Computed values

| Formula | Symmetry | Case | Functional | Defect formation enthalpy ΔHf [eV] |
|---|---|---|---|---|
| Nb1 Ta1 Te4 | P-6m2 | neutral vacant tellurium site (next to 3 Ta), 24 atoms per supercell, pure elements as reference | PBE+D3(BJ) | 2.80 |